{"formula": "tetragonal AuSnSb₂", "sg": "I4̄2d", "case": "neutral interstitial O atom, 32-atom supercell, elemental reference states", "xc": "mBEEF", "remark": "doubtful: it includes the strain energy of another functional's geometry", "formation energy [eV]": -1.6}
{"formula": "tetragonal Ba₂Pt₃PdZn₄", "sg": "P4̄m2", "case": "neutral Zn vacancy defect (site 3 of 3), 30-atom supercell, elemental reference states", "xc": "SevenNet-l3i5 (machine-learned potential)", "formation energy [eV]": 0.7}
{"formula": "tetragonal CrPt₄PdP", "sg": "P4/mmm", "case": "neutral Pd vacancy defect, 28-atom supercell, elemental reference states", "xc": "r2SCAN", "formation energy [eV]": 1.4}
{"formula": "monoclinic ScTl₂BiS₄", "sg": "P2/m", "case": "neutral Tl vacancy defect (site 1 of 2), 32-atom supercell, elemental reference states", "xc": "r2SCAN", "formation energy [eV]": 1.3}
{"formula": "AgHgF6", "sg": "P-1", "case": "neutral F vacancy (site 2 of 3), 32-atom cell, from the pure elements", "xc": "LDA", "remark": "doubtful: it includes the strain energy of another functional's geometry", "formation energy [eV]": 1.4}
{"formula": "orthorhombic ordered Mg₀.₅Cd₀.₅Se₀.₂₅Te₀.₇₅", "sg": "Pmm2", "case": "neutral Te vacancy defect (site 2 of 2), 32-atom supercell, elemental reference states", "xc": "HSE06", "formation energy [eV]": 3.0}
{"formula": "Ge3Si13", "sg": "Pmm2", "case": "neutral Li interstitial, 32-atom cell, Ge-rich", "xc": "HSE06", "remark": "doubtful: it includes the strain energy of another functional's geometry", "formation energy [eV]": 0.5}
{"formula": "tetragonal Ti₂PtSi₂", "sg": "P4/mbm", "case": "neutral interstitial B atom, 30-atom supercell, elemental reference states", "xc": "PET-MAD-S 1.6 (machine-learned potential)", "formation energy [eV]": 1.0}
{"formula": "Ag3SeF2", "sg": "Immm", "case": "neutral Se vacancy, 30-atom cell, from the pure elements", "xc": "BLYP", "remark": "doubtful: it includes the strain energy of another functional's geometry", "formation energy [eV]": -0.1}
{"formula": "orthorhombic PdTe₂", "sg": "Pnma", "case": "neutral Te vacancy defect (site 2 of 2), 24-atom supercell, Te-rich conditions", "xc": "MACE-MPA-0 (machine-learned potential)", "formation energy [eV]": 0.9}
{"formula": "hexagonal Ti₃Ir₂Zn₃", "sg": "P6̄2m", "case": "neutral Ir on the Ti site, 24-atom supercell, elemental reference states", "xc": "r2SCAN", "formation energy [eV]": 1.0}
{"formula": "rhombohedral Ba₂YbBiO₆", "sg": "R3̄", "case": "neutral interstitial H atom, 30-atom supercell, elemental reference states", "xc": "MACE-MPA-0 (machine-learned potential)", "formation energy [eV]": -2.0}
{"formula": "La6As2SeS3", "sg": "C2/m", "case": "neutral S vacancy (site 1 of 2), 36-atom cell, from the pure elements", "xc": "MACE-MPA-0 (machine-learned potential)", "formation energy [eV]": 4.8}
{"formula": "monoclinic Hf₃Rh₂CuGaAl₂", "sg": "Cm", "case": "neutral Hf vacancy defect (site 2 of 2), 27-atom supercell, elemental reference states", "xc": "vdW-DF-cx", "remark": "doubtful: it includes the strain energy of another functional's geometry", "formation energy [eV]": 3.5}
{"formula": "tetragonal Ni₉Zn₂Sb", "sg": "P4/mmm", "case": "neutral Ni vacancy defect (site 2 of 4), 48-atom supercell, elemental reference states", "xc": "r2SCAN", "formation energy [eV]": 1.4}
{"formula": "monoclinic ordered Sn₀.₃₇₅Ge₀.₆₂₅Se₀.₆₂₅Te₀.₃₇₅", "sg": "Pm", "case": "neutral Ge vacancy defect (site 1 of 5), 32-atom supercell, elemental reference states", "xc": "LDA", "remark": "doubtful: it includes the strain energy of another functional's geometry", "formation energy [eV]": 1.0}